Computed values

At the r²SCAN+rVV10 level, the reaction O-H* + Ru(tmm)(CO)3 → O-Ru(CO)3(tmm·H)* (Ru(tmm)(CO)3 = tricarbonyl(trimethylenemethane)ruthenium) at a full inhibitor layer of tris(dimethylamino)(methyl)silane (bound by SiMe(NMe2)3 + H* → SiC5H15N2* + C2H7N; 1.4 per nm²), less one molecule per cell, on non-crystalline SiO2 with 4.1 surface OH groups per square nanometer (slab cell with a surface area of 1.45 nm²) (remark: one patch of a glass that a learned potential made; the slab has a lower form) shows a Bader charge on the reacting O atom in the transition state of -1.50 e, a Bader charge on the reacting H atom in the transition state of 0.28 e, a Bader charge on the reacting Ru atom in the transition state of 0.96 e and a Bader charge on the reacting C atom in the transition state of -0.20 e.